Compound; Case; Functional; Remark; Average inclination of the tails to the substrate normal [°]
bare (001) surface of the monoclinic polymorph of HfO₂; ordered monolayer of the thiol C4H10S (R-SH → RS* + H*, R = butyl, H* on a surface anion), 2.53 molecules per nm², 2 per cell; rev-vdW-DF2; "this kind of calculation missed its lab check; such tilts were far too large"; 52.5
clean Mo(110); ordered monolayer of the carboxylic acid C13H23F3O2 (R-COOH → RCOO* + ½ H2, R = 12,12,12-trifluorododecyl), 4.09 molecules per nm², 2 per cell; rev-vdW-DF2; "this kind of calculation missed its lab check; such tilts were far too large; a carboxylate has bent over, and binds through its carbon too"; 44.5